Crystal & Symmetry & Case & Theory & Remark & Result \\
\hline
elpasolite Cs$_{2}$NaInF$_{6}$ & - & - & an optimally tuned hybrid (PBE-based) & - & tuned fraction of short-range exact exchange 40.6 %; mean-square spread of the Wannier orbital chosen for optimal tuning 4.76 Å² \\
Gd$_{3}$AlN & Pm$\bar{3}$m & - & r2SCAN meta-GGA & - & atomic volume 22.6 Å^3/atom \\
K$_{3}$ReN$_{3}$ & P2$_{1}$/c & hydrogen interstitial (H$_\text{i}$) & the study of a defect (r2SCAN, against HSE06's band edges) & - & formation energy of interstitial H⁺ with the Fermi level at the valence band maximum 0.10 eV; defect formation energy at mid-gap under the most favorable growth conditions 1.24 eV \\
Hf5Si4 & P41212 & (110) surface & r2SCAN meta-GGA & on (110), with the saddle 0.22 eV below the gas & r2SCAN H$_{2}$(g) dissociative chemisorption barrier 0 eV \\
AgCr(SO$_{4}$)$_{2}$ & C2/m & - & r2SCAN+rVV10 & - & net magnetization 0.00 Bohr magnetons per atom \\
GeNbTe$_{6}$ & C2/m & - & r2SCAN+D4 & - & atomic volume 29.6 Å^3/atom \\
Cu$_{24}$Al$_{7}$Pb & Imm2 & - & DFT-LDA & - & atomic volume 11.9 Å^3/atom \\
ScMgAl2 & P4/mmm & - & r2SCAN meta-GGA & - & bulk modulus B$_{0}$ 75 GPa \\
Bi5PS6 & C2/m & (20-1) surface & r2SCAN meta-GGA & - & IP 4.82 eV \\
Na$_{2}$LiAlP$_{2}$ & Cmce & - & r2SCAN+rVV10 & - & density 2.11 g/cm3; energy relative to competing phases -60 meV per atom; cohesive energy of the solid 3.24 eV per atom \\
Ta$_{2}$NiGe(001) slab & P2$_{1}$/m & NM calculation & r2SCAN meta-GGA & - & specific surface energy 2.47 J/m² \\
LiAg$_{2}$Al & Fm$\bar{3}$m & - & r2SCAN+rVV10 & - & minimum plasma frequency over all directions 8.62 eV; maximum plasma frequency over all directions 8.62 eV; a-axis plasma energy ħω_p 8.62 eV; plasma energy along the b direction 8.62 eV; plasma frequency along the c axis 8.62 eV; v$_{F}$ (rms) 13.04 10⁵ m/s \\
CaMg$_{15}$Sn$_{16}$O$_{48}$ & R3 & - & r2SCANh & - & calculated SOC-corrected band gap 4.47 eV; density 5.64 g/cm3; energy relative to competing phases 18 meV per atom \\
AgMg$_{2}$AlTe$_{4}$ & I$\bar{4}$2m & hydrogen interstitial (H$_\text{i}$) & the study of a defect (r2SCAN+rVV10, against HSE06's band edges) & - & defect formation energy at mid-gap under the most favorable growth conditions 1.73 eV \\
AgCd$_{2}$InS$_{4}$ & Pmn2$_{1}$ & - & r2SCAN+rVV10 & - & density 4.84 g/cm3; energy relative to competing phases 4 meV per atom; cohesive energy of the solid 3.27 eV per atom \\
trirutile ferrous tantalate & - & - & r2SCAN meta-GGA & - & modulus of rigidity 88 GPa; modulus of elasticity 231 GPa \\